Sc3InGa2N6 in C2, on the lattice of Sc3InAl2N6; r²SCAN; mean NN distance: 2.154 Å; mean bond length between the Ga site and its 6 nearest neighbours: 2.151 Å
rhombohedral PbAl<sub>2</sub>ZrO<sub>6</sub> in R32, lattice parameters set to PbAl<sub>2</sub>TiO<sub>6</sub> values; GGA-PBE; mean NN distance: 1.979 Å; mean bond length between the Zr site and its 3 nearest neighbours: 2.060 Å
rhombohedral AlInO<sub>3</sub> in R-3c, biaxially strained by +2% in the (0001) plane, cell otherwise fixed; GGA-PBE; mean NN distance: 1.994 Å; shortest Al–neighbor distance in the first coordination shell: 1.963 Å; longest center-to-vertex distance in the Al coordination polyhedron: 1.963 Å
RbGeI3 in Pm-3m, on the lattice of CsGeI3; r²SCAN; mean NN distance: 3.227 Å; mean bond length between the Rb site and its 12 nearest neighbours: 4.215 Å
rhombohedral NiCuAl<sub>2</sub> in R3m, lattice parameters set to NiAgAl<sub>2</sub> values; GGA-PBE; mean NN distance: 2.574 Å; mean bond length between the Cu site and its 12 nearest neighbours: 2.756 Å
c-titanium disulphide, biaxially strained by +2.25% in the (001) plane, cell otherwise fixed; GGA-PBE; mean NN distance: 2.439 Å; shortest Ti–neighbor distance in the first coordination shell: 2.439 Å; longest center-to-vertex distance in the Ti coordination polyhedron: 2.452 Å
trigonal ordered CuIn<sub>0.5</sub>Al<sub>0.5</sub>Se<sub>2</sub> in P-3m1, +2.25% strain along [11-20], no Poisson relaxation; GGA-PBE; mean NN distance: 2.382 Å; shortest Al–neighbor distance in the first coordination shell: 2.626 Å; longest center-to-vertex distance in the Al coordination polyhedron: 2.667 Å
NbS2, sheet, +1.5% uniaxial strain in its plane, at right angles to a shortest lattice vector; GGA-PBE; mean NN distance: 2.483 Å; distance between the outermost atomic planes: 3.112 Å; shortest S–neighbor distance in the first coordination shell: 2.483 Å; longest center-to-vertex distance in the S coordination polyhedron: 2.494 Å; resulting in-plane strain in the transverse direction: -0.561 %
monoclinic NaFeO<sub>2</sub> (sodium ferrite) in C2/m, biaxially strained by +1% in the (100) plane, cell otherwise fixed; GGA-PBE; mean NN distance: 2.143 Å; shortest Na–neighbor distance in the first coordination shell: 2.405 Å; longest center-to-vertex distance in the Na coordination polyhedron: 2.430 Å
orthorhombic AgBiI<sub>4</sub> (silver tetraiodobismuthate) in Imma, sheared by +3% between the [100] and [001] axes; r²SCAN; mean NN distance: 3.057 Å; shortest I–neighbor distance in the first coordination shell: 3.006 Å; longest center-to-vertex distance in the I coordination polyhedron: 3.295 Å
tetragonal Co<sub>10</sub>B<sub>4</sub>CTe in I422, biaxially strained by -3% in the (001) plane, cell otherwise fixed; GGA-PBE; mean NN distance: 2.009 Å; shortest C–neighbor distance in the first coordination shell: 2.051 Å; longest center-to-vertex distance in the C coordination polyhedron: 2.051 Å
tetragonal YNbO<sub>4</sub> (yttrium orthoniobate) in I4<sub>1</sub>/a, lattice parameters set to LaNbO<sub>4</sub> values; GGA-PBE; mean NN distance: 1.993 Å; mean bond length between the Y site and its 8 nearest neighbours: 2.500 Å
elemental gallium-I, +2% strain along [010], no Poisson relaxation; GGA-PBEsol; mean NN distance: 2.520 Å; shortest Ga–neighbor distance in the first coordination shell: 2.520 Å; longest center-to-vertex distance in the Ga coordination polyhedron: 2.804 Å
orthorhombic TiO<sub>2</sub> (titanium(IV) oxide) in Pca2<sub>1</sub>, lattice parameters set to ZrO<sub>2</sub> values; GGA-PBE; mean NN distance: 1.862 Å
MnFePtNi in P4mm, +3% biaxial strain in the (100) plane, other dimensions held; DFT-LDA; mean NN distance: 2.528 Å; shortest Fe–neighbor distance in the first coordination shell: 2.475 Å; longest center-to-vertex distance in the Fe coordination polyhedron: 2.686 Å
orthorhombic CsPbBr<sub>2</sub>I in Pmmm, lattice parameters set to CsPbCl<sub>2</sub>I values; GGA-PBE; mean NN distance: 3.186 Å; mean bond length between the Br site and its 2 nearest neighbours: 2.953 Å